The (100) surface of KHBr2 (I4/mcm) (7.3 Å film) was studied in HSE06 hybrid DFT, where its film thickness measured between the outermost atomic centers equals 6.296 Å and its separation of the closest pair of atoms equals 1.498 Å.